Computed values

Crystal & System & Functional & Remark & Result \\
\hline
melt-quenched amorphous InGaZnO$_4$ (quench rate 3 K/ps) & In atom (bonded to 5 O; to 6 O without the defect; 2.64 Å from the defect) at an O vacancy (charge 0; the missing O was bonded to 3 In and 1 Zn; nearest metals Zn at 1.7 Å, In at 1.8 Å, In at 2.6 Å, In at 3.1 Å and In at 3.3 Å) & r2SCAN meta-GGA & such values missed their lab check, which had only other elements; a learned potential made the glass & ¹¹⁵In quadrupole coupling C_Q (eQV_zz/h) -109 MHz; EFG asymmetry parameter η 0.21 \\
amorphous In-Ga oxide (In:Ga = 3:1) & In atom (bonded to 5 O at 2.03 to 2.31 Å), defect-free, quenched sample 2 & r2SCAN meta-GGA & such values missed their lab check, which had only other elements; a learned potential made the glass & ¹¹⁵In quadrupole coupling C_Q (eQV_zz/h) 217 MHz; EFG asymmetry parameter η 0.38 \\
amorphous In-Zn oxide (In:Zn = 5:1) & In atom (bonded to 6 O; 3.13 Å from the defect) at interstitial H (charge +1; as a hydroxyl; nearest metals In at 2.6 Å, In at 2.7 Å, In at 2.7 Å, In at 2.8 Å and In at 3.0 Å) & r2SCAN meta-GGA & such values missed their lab check, which had only other elements; a learned potential made the glass & ¹¹⁵In quadrupole coupling C_Q (eQV_zz/h) 342 MHz; EFG asymmetry parameter η 0.26 \\
amorphous indium-zinc oxide (1:3 In:Zn) & In atom (bonded to 5 O; 3.69 Å from the defect) at an O vacancy holding two H (charge 0; as two H on metals; the missing O was bonded to 1 In and 3 Zn; nearest metals Zn at 2.1 Å, Zn at 2.1 Å, Zn at 2.3 Å, In at 2.3 Å and Zn at 3.2 Å) & HSE06 on r²SCAN geometries & such values missed their lab check, which had only other elements; a learned potential made the glass & ¹¹⁵In quadrupole coupling C_Q (eQV_zz/h) 230 MHz \\
amorphous indium-gallium oxide (1:1 In:Ga) & In atom (bonded to 5 O at 2.02 to 2.30 Å), quenched sample no. 3, free of defects & r2SCAN meta-GGA & such values missed their lab check, which had only other elements; a learned potential made the glass; the sign means little, as η is near 1 & ¹¹⁵In quadrupole coupling C_Q (eQV_zz/h) -188 MHz; EFG asymmetry parameter η 0.90 \\
amorphous indium gallium zinc oxide with an atomic ratio of In:Ga:Zn = 2:2:1 & In atom (bonded to 6 O at 2.07 to 2.34 Å), quenched sample no. 1, free of defects & HSE06 on r²SCAN geometries & such values missed their lab check, which had only other elements; a learned potential made the glass; the sign means little, as η is near 1 & ¹¹⁵In quadrupole coupling C_Q (eQV_zz/h) -171 MHz \\
amorphous indium gallium zinc oxide with an atomic ratio of In:Ga:Zn = 3:1:1 & In atom (neighbours O at 2.07, 2.14, 2.15, 2.29 and 2.38 Å; H at 1.89 Å; nearest metal Zn at 2.93 Å; 1.89 Å from the defect) at interstitial H (charge -1; as H on metal; nearest metals In at 1.9 Å, In at 2.0 Å, In at 2.7 Å, Zn at 2.9 Å and In at 3.2 Å) & HSE06 on r²SCAN geometries & such values missed their lab check, which had only other elements; a learned potential made the glass; usually not the lowest form at this charge; includes a lasting rearrangement of the glass & ¹¹⁵In quadrupole coupling C_Q (eQV_zz/h) -172 MHz; EFG asymmetry parameter η 0.82 \\
amorphous In-Ga-Zn oxide (In:Ga:Zn = 4:1:1) & In atom (bonded to 5 O and 1 H; to 6 O without the defect; 2.00 Å from the defect) at an O vacancy holding two H (charge 0; as two H on metals; the missing O was bonded to 3 In and 1 Zn; nearest metals In at 2.1 Å, In at 2.1 Å, In at 2.1 Å, In at 3.3 Å and In at 3.8 Å) & r2SCAN meta-GGA & such values missed their lab check, which had only other elements; a learned potential made the glass; includes a lasting rearrangement of the glass & ¹¹⁵In quadrupole coupling C_Q (eQV_zz/h) -116 MHz; EFG asymmetry parameter η 0.62 \\
amorphous indium gallium zinc oxide with an atomic ratio of In:Ga:Zn = 2:1:1 & In atom (bonded to 6 O; 2.69 Å from the defect) at an O vacancy (charge 0; the missing O was bonded to 2 In and 1 Ga; nearest metals In at 1.6 Å, In at 1.8 Å, In at 2.7 Å, Ga at 2.8 Å and Ga at 3.4 Å) & HSE06 on r²SCAN geometries & such values missed their lab check, which had only other elements; a learned potential made the glass & ¹¹⁵In quadrupole coupling C_Q (eQV_zz/h) -138 MHz \\
amorphous indium-zinc oxide (1:2 In:Zn) & In atom (bonded to 6 O; 2.37 Å from the defect) at an O vacancy (charge +2; the missing O was bonded to 4 In; nearest metals In at 2.4 Å, In at 2.4 Å, In at 2.5 Å, In at 2.7 Å and Zn at 3.0 Å) & LAK on r²SCAN geometries & such values missed their lab check, which had only other elements; a learned potential made the glass; the structure isn't a minimum in HSE06 & ¹¹⁵In quadrupole coupling C_Q (eQV_zz/h) 133 MHz \\
amorphous indium gallium zinc oxide with an atomic ratio of In:Ga:Zn = 1:1:2 & In atom (bonded to 5 O at 2.06 to 2.30 Å), quenched sample no. 6, free of defects & r²SCAN with semicore states & such values missed their lab check, which had only other elements; a learned potential made the glass & ¹¹⁵In quadrupole coupling C_Q (eQV_zz/h) -150 MHz \\
amorphous In-Ga-Zn oxide (In:Ga:Zn = 3:1:2) & In atom (bonded to 5 O at 2.08 to 2.19 Å), defect-free, quenched sample 1 & HSE06 on r²SCAN geometries & such values missed their lab check, which had only other elements; a learned potential made the glass & ¹¹⁵In quadrupole coupling C_Q (eQV_zz/h) 291 MHz \\
amorphous indium gallium zinc oxide with an atomic ratio of In:Ga:Zn = 2:3:1 & In atom (bonded to 6 O; 3.18 Å from the defect) at interstitial H (charge +1; as a hydroxyl; nearest metals Ga at 2.4 Å, Ga at 2.5 Å, Ga at 2.8 Å, Ga at 2.8 Å and In at 3.2 Å) & HSE06 on r²SCAN geometries & such values missed their lab check, which had only other elements; a learned potential made the glass & ¹¹⁵In quadrupole coupling C_Q (eQV_zz/h) -185 MHz \\
amorphous indium gallium zinc oxide with an atomic ratio of In:Ga:Zn = 10:1:1 & In atom (neighbours O at 1.98, 2.05, 2.08 and 2.10 Å; nearest metal Ga at 3.17 Å; 3.45 Å from the defect) at interstitial H (charge +1; as a hydroxyl; nearest metals In at 2.6 Å, In at 2.6 Å, Ga at 2.7 Å, In at 3.1 Å and Zn at 3.2 Å) & HSE06 on r²SCAN geometries & such values missed their lab check, which had only other elements; a learned potential made the glass; the sign means little, as η is near 1 & ¹¹⁵In quadrupole coupling C_Q (eQV_zz/h) 237 MHz; EFG asymmetry parameter η 0.98 \\
amorphous In-Ga-Zn oxide (In:Ga:Zn = 5:1:3) & In atom (bonded to 5 O at 2.02 to 2.21 Å), defect-free, quenched sample 2 & r²SCAN with semicore states & such values missed their lab check, which had only other elements; a learned potential made the glass; the sign means little, as η is near 1 & ¹¹⁵In quadrupole coupling C_Q (eQV_zz/h) 207 MHz \\
amorphous indium gallium zinc oxide with an atomic ratio of In:Ga:Zn = 4:2:3 & In atom (neighbours O at 2.07, 2.09, 2.16 and 2.39 Å; H at 1.82 Å; nearest metal Zn at 3.03 Å; 1.82 Å from the defect) at interstitial H (charge -1; as H on metal; nearest metals In at 1.8 Å, Ga at 2.3 Å, Ga at 2.7 Å, Zn at 2.8 Å and Zn at 3.0 Å) & r2SCAN meta-GGA & such values missed their lab check, which had only other elements; a learned potential made the glass; usually not the lowest form at this charge & ¹¹⁵In quadrupole coupling C_Q (eQV_zz/h) 244 MHz; EFG asymmetry parameter η 0.22 \\
amorphous In-Ga-Zn oxide (In:Ga:Zn = 1:3:6) & In atom (neighbours O at 2.06, 2.07, 2.13, 2.28 and 2.62 Å; nearest metal Zn at 3.10 Å; 2.89 Å from the defect) at interstitial H (charge +1; as a hydroxyl; nearest metals Zn at 2.4 Å, Zn at 2.5 Å, Zn at 2.7 Å, Ga at 2.9 Å and In at 2.9 Å) & r2SCAN meta-GGA & such values missed their lab check, which had only other elements; a learned potential made the glass; the sign means little, as η is near 1 & ¹¹⁵In quadrupole coupling C_Q (eQV_zz/h) -358 MHz; EFG asymmetry parameter η 0.91 \\
amorphous In2O3 & In atom (bonded to 5 O; 3.29 Å from the defect) at interstitial H (charge -1; as a hydroxyl; nearest metals In at 2.6 Å, In at 2.7 Å, In at 2.7 Å, In at 3.2 Å and In at 3.2 Å) & r2SCAN meta-GGA & such values missed their lab check, which had only other elements; a learned potential made the glass; it may ionize in a larger cell; metals trap two of the electrons, and in HSE06 such forms are almost never as stable as charge +1; includes a lasting rearrangement of the glass & ¹¹⁵In quadrupole coupling C_Q (eQV_zz/h) 303 MHz; EFG asymmetry parameter η 0.33 \\
amorphous In-Ga-Zn oxide (In:Ga:Zn = 2:1:2) & In atom (bonded to 6 O; 2.78 Å from the defect) at interstitial H (charge +1; as a hydroxyl; nearest metals In at 2.5 Å, In at 2.7 Å, In at 2.8 Å, Zn at 2.8 Å and In at 2.9 Å) & LAK on r²SCAN geometries & such values missed their lab check, which had only other elements; a learned potential made the glass; includes a lasting rearrangement of the glass & ¹¹⁵In quadrupole coupling C_Q (eQV_zz/h) 315 MHz \\
amorphous indium gallium zinc oxide with an atomic ratio of In:Ga:Zn = 5:1:6 & In atom (bonded to 6 O at 2.10 to 2.55 Å), quenched sample no. 1, free of defects & LAK on r²SCAN geometries & such values missed their lab check, which had only other elements; a learned potential made the glass & ¹¹⁵In quadrupole coupling C_Q (eQV_zz/h) -234 MHz \\
amorphous indium gallium zinc oxide with an atomic ratio of In:Ga:Zn = 1:2:1 & In atom (bonded to 5 O at 2.07 to 2.19 Å), quenched sample no. 2, free of defects & LAK on r²SCAN geometries & such values missed their lab check, which had only other elements; a learned potential made the glass & ¹¹⁵In quadrupole coupling C_Q (eQV_zz/h) -217 MHz \\